Calculated properties

Formula & Symmetry & Case & Functional & Remark & Result \\
\hline
indium aluminum arsenide In$_{2}$AlAs$_{3}$ & P6$_{3}$mc & As$_{In}^{0}$ (site 2 of 2), 36 atoms/cell & DFT-PBEsol & - & computed widest band gap in the vicinity of the Fermi level 0.235 eV; computed electronic gap between occupied and empty levels 0.235 eV \\
BaN$_{3}$Cl & P2$_{1}$/m & - & hybrid DFT (HSE06) & - & cell length a 5.605 Å; unit-cell parameter b 4.531 Å; length of lattice vector c 7.915 Å; volumetric mass density 3.619 g/cm3; average nearest-neighbor distance ⟨d$_{NN}$⟩ 1.918 Å; cell angle beta (conventional cell) 101.3 degrees \\
Pd-Ni-Cu-Sn compound Pd$_{4}$NiCuSn$_{2}$ & Pmmm & Zn$_{Ni}$, 1 of 4 replaced & MS1 & doubtful: it includes the strain energy of another functional's geometry & energy of substitution 0.2 eV \\
ordered Hf$_{0.75}$Ti$_{0.25}$Se$_{1.5}$Te$_{0.5}$ & P2/m & Ti$_{Te}^{0}$, 24 atoms/cell & vdW-DF-cx & - & mean density of states in a window of roughly ±0.4 eV centred on E$_{F}$ 0.537 states/eV per atom \\
ordered SrMg$_{0.25}$Zn$_{0.75}$ & Pmm2 & Y$_{Sr}$ (next to 2 Mg and 5 Zn), 1 of 16 replaced & WC & doubtful: it includes the strain energy of another functional's geometry & energy of substitution 0.0 eV \\
calcium manganese indium selenide CaMnIn$_{4}$Se$_{8}$ & R3m & - & DFT-PBEsol & doubtful & mean density of states in a window of roughly ±0.4 eV centred on E$_{F}$ 0.174 states/eV per atom \\
MoNb$_{2}$CN$_{2}$ & P3m1 & Pb$_{Nb}$ (next to 3 C and 3 N), 1 of 8 replaced & SevenNet-l3i5 (machine-learned potential) & - & energy of substitution 4.6 eV \\
Pt-Al compound Pt$_{5}$Al & Cmmm & (010) slab, 11.7 Å thick film & DFT (r2SCAN) & - & specific surface energy 1.8 J/m^2 \\
Na2TlPO4 & I-42m & - & hybrid DFT (HSE06) & - & computed energy gap 4.8 eV \\
Zr6MnCu & Cmmm & - & WC & - & mean density of states in a window of roughly ±0.4 eV centred on E$_{F}$ 1.105 states/eV per atom \\
MgCuAs & P3m1 & (11-20) surface, 4.1 Å film & HSE03 & doubtful: it includes the strain energy of another functional's geometry & specific surface energy 0.7 J/m^2 \\
Al$_{2}$Ga$_{6}$N$_{5}$As$_{3}$ & P1 & V$_{N}^{0}$ (site 1 of 5), 32 atoms/cell & DFT-PBEsol & doubtful: it relaxed to a cell whose proportions differ from the given one's by over 8% & mean density of states in a window of roughly ±0.4 eV centred on E$_{F}$ 0.156 states/eV per atom \\